DFT results

Calculations on cubic Li2PdAl (F-43m) ((110) top surface, current in that plane and perpendicular to [1-10], single crystal with fully diffuse surfaces) with r²SCAN + a Boltzmann size-effect model (remark: not checked against measurements; its bulk resistivity comes from a calculation that missed its lab check) yield a ρ_film (5 nm, 295 K) of 15.0 μΩ cm, a ρ_film (10 nm, 295 K) of 11.5 μΩ cm and a ρ_film (20 nm, 295 K) of 9.49 μΩ cm.
Calculations on C49 titanium disilicide (Cmcm) ((001) top surface, current in that plane and perpendicular to [100], single crystal with fully diffuse surfaces) with r²SCAN + a Boltzmann size-effect model (remark: not checked against measurements; its bulk resistivity comes from a calculation that missed its lab check) yield a ρ_film (5 nm, 295 K) of 84.6 μΩ cm, a ρ_film (10 nm, 295 K) of 62.9 μΩ cm and a ρ_film (20 nm, 295 K) of 50.2 μΩ cm.
Calculations on titanium nitride (TiN) ((110) top surface, current along [1-10], single crystal with fully diffuse surfaces) with r²SCAN + a Boltzmann size-effect model (remark: not checked against measurements; its bulk resistivity comes from a calculation that missed its lab check) yield a ρ_film (5 nm, 295 K) of 24.6 μΩ cm, a ρ_film (10 nm, 295 K) of 20.1 μΩ cm and a ρ_film (20 nm, 295 K) of 18.1 μΩ cm.
With RPBE + a Boltzmann size-effect model, we obtain for LiCu2Ge (Fm-3m) (averaged over orientations, single crystal with fully diffuse surfaces) (remark: not checked against measurements; its bulk resistivity comes from a calculation that missed its lab check) a ρ_film (5 nm, 295 K) of 17.7 μΩ cm, a ρ_film (10 nm, 295 K) of 13.2 μΩ cm, a ρ_film (20 nm, 295 K) of 10.7 μΩ cm and a ρ_film (50 nm, 295 K) of 9.28 μΩ cm.